Computed values

Formula	Case	Method	Remark	Result
surface reaction Al(C2H5)3Cl_ads → Al(C2H5)3_ads + Cl_ads on CoAl(110), Al/Co termination	-	optB88-vdW//rev-vdW-DF2	the same calculation in rev-vdW-DF2 missed its lab check	activation barrier from the adsorbed reactant 0.10 eV
Ru(CH3)Cl3(ads) → RuCl3(ads) + CH3(ads) on Ru(0001)	-	r2SCAN+rVV10//rev-vdW-DF2	the same calculation in rev-vdW-DF2 missed its lab check; further bonds break past the saddle	activation barrier from the adsorbed reactant 0.50 eV
CHCHCC(ads) → CHCC(ads) + CH(ads) on Cu(111)	-	optB88-vdW//rev-vdW-DF2	the same calculation in rev-vdW-DF2 missed its lab check	activation barrier from the adsorbed reactant 1.97 eV
cyclo[CCCH2CCHCHCHCH]* → CH2CCHCHCHCHCC* on Si-terminated PtSi(011) (b < a < c)	-	rev-vdW-DF2	this method missed its lab check	activation barrier from the adsorbed reactant 0.55 eV
Br atom transfer from adsorbed AlBrI to the Al-terminated Al3Ta(110) surface, leaving AlI*	-	rev-vdW-DF2	this method missed its lab check	activation barrier from the adsorbed reactant 0.42 eV
cleavage reaction N2H4(a) → 2 NH2(a) on the (CH3)3CN-covered Mo(110) facet (1.7 (CH3)3CN per square nanometre)	supercell area of 1.75 nm²	r2SCAN+rVV10//rev-vdW-DF2	the same calculation in rev-vdW-DF2 missed its lab check on clean surfaces' barriers	activation barrier from the adsorbed reactant 0.32 eV; reverse activation barrier from the separately adsorbed products 3.24 eV
reaction tmm* → CH2C(CH)CH2* + H* on Ru/Si-terminated CsCl-type RuSi(110)	tmm: trimethylenemethane	r2SCAN+rVV10//rev-vdW-DF2	the same calculation in rev-vdW-DF2 missed its lab check	activation barrier from the adsorbed reactant 1.05 eV
the reaction RhCl2* → RhCl* + Cl* on Al/Rh-terminated RhAl(110)	-	RPBE//rev-vdW-DF2	-	activation barrier from the adsorbed reactant 0.33 eV
reaction Cu(Cp)* → Cu(cyclo[CCHCHCHCH])* + H* on Al-terminated θ-CuAl2(001)	-	rev-vdW-DF2	this method missed its lab check	activation barrier from the adsorbed reactant 1.37 eV
H atom transfer from adsorbed CH3CC to the Si-terminated NbSi2(10-12) surface, leaving CH2CC*	-	RPBE//rev-vdW-DF2	-	activation barrier from the adsorbed reactant 1.36 eV
elementary step SiF₂I₂* → SiFI₂* + F* at the Ni/Si-terminated (111) surface of NiSi	-	r2SCAN+rVV10//rev-vdW-DF2	the same calculation in rev-vdW-DF2 missed its lab check; only an estimate, as no saddle converged	activation barrier from the adsorbed reactant 1.10 eV; energy of the transition state relative to the gas-phase reactant 0.48 eV
reaction Ti(N(CH3)2)Cl* → TiCl* + N(CH3)2* on Si-terminated C49-TiSi2(021) (axes a < c < b)	-	rev-vdW-DF2	this method missed its lab check	activation barrier from the adsorbed reactant 0.29 eV
reaction Al(CH3CH(CH2)CH3)2(CH3)* → Al(CH3CH(CH2)CH3)2* + CH3* on Al-terminated γ-TiAl(110)	-	RPBE//rev-vdW-DF2	the reactant is unbound in this method, so this means little	activation barrier from the adsorbed reactant 0.01 eV
the reaction AlHI* → AlH* + I* on Al/Ni-terminated NiAl(110)	-	r2SCAN+rVV10//rev-vdW-DF2	the same calculation in rev-vdW-DF2 missed its lab check	activation barrier from the adsorbed reactant 0.31 eV
CH3C(C)CH3* → CH3C(C)CH2* + H* on the Mo/N-terminated β-Mo2N(001) surface	-	RPBE//rev-vdW-DF2	-	activation barrier from the adsorbed reactant 0.90 eV
bond scission of adsorbed CF3C(O)CC(CF3)O that gives CF2C(O)CC(CF3)O* and F* on rhodium (211)	-	rev-vdW-DF2	this method missed its lab check	activation barrier from the adsorbed reactant 0.84 eV